CaAsP2 (P-1) | GW (G₀W₀@HSE06) | calculated direct band gap 0.56 eV | VBM quasiparticle weight Z 0.76 | Z factor at the conduction band edge 0.77
RhPd2PtGa2 (Pmc21) | r2SCAN | number of 4d electrons per rhodium atom in filled states 8.4 | centroid of the occupied Rh 4d PDOS (E_F = 0) -2.18 eV | number of 4d electrons per palladium atom in filled states 9.3 | centroid of the occupied Pd 4d PDOS (E_F = 0) -3.07 eV | number of 5d electrons per platinum atom in filled states 9.0 | centroid of the occupied Pt 5d PDOS (E_F = 0) -3.48 eV